Simulation summary

r²SCAN on r²SCAN+rVV10 geometries run on freestanding HfO2 membrane with (001) faces and 6 cation layers, derived from the polar oIII polymorph (Pca2_1), polar axis c, with 2 HF taken up on each face per 26 Å² cell, faces named by its polarization as cut (remark: not checked against measurements; the film left that phase as it relaxed, and what it became depends on the search; sensitive to the arrangement of H) finished: vacuum level difference between the polar faces (positive minus negative) = 0.35 eV